First-principles data

## Mo2W3Ge2Si8 (space group No. 12)
r2SCAN meta-GGA results
E_f: -0.27 eV atom⁻¹

## Zn7Ti2Sc4 (space group No. 160)
HSE06 hybrid DFT results
density of states N(E) averaged over approximately EF ± 0.4 eV: 0.576 states/eV per atom
spin polarization near the Fermi level: -23.24 %
largest local magnetic moment (spin contribution): 1.621 μB